First-principles data

Si(111) surface with each topmost Si atom bonded to one H atom, etch step (*Si)SiH2F + HF(g) + H2O(g) → *SiH + H2O(g) + SiH2F2(g) (HF breaking the last Si-Si back bond, with H2O as the proton's relay), in-plane cell area of 1.15 nm²
functional: transition-state theory on HSE06-D3(BJ)//r2SCAN+rVV10 with a ωB97M-V cluster correction
remark: r2SCAN+rVV10 missed its lab check on barriers
log10 of the rate constant of crossing the barrier in s⁻¹ (from the adsorbed state, 25 °C): -7.6
log10 of the rate constant of crossing the barrier in s⁻¹ (from the adsorbed state, 250 °C): -0.2
log10 of the rate constant of crossing the barrier in s⁻¹ (from the adsorbed state, 600 °C): 3.6

α-cristobalite SiO2(101) with 4.9 NH2 per nm², reaction N-H* + Hf(NEtMe)4 → N-Hf(NEtMe)3* + HNEtMe (first ligand exchange), 1.63 nm² cell
functional: transition-state theory on r2SCAN+rVV10
remark: this method missed its lab check on barriers; the surface is metastable, as it has a lower form
log10 of the rate constant of crossing the barrier in s⁻¹ (from the adsorbed state, 100 °C): 5.8
log10 of the rate constant of crossing the barrier in s⁻¹ (from the adsorbed state, 200 °C): 7.2
log10 of the rate constant of crossing the barrier in s⁻¹ (from the adsorbed state, 300 °C): 8.1
log10 of the rate constant of crossing the barrier in s⁻¹ (from the adsorbed state, 400 °C): 8.7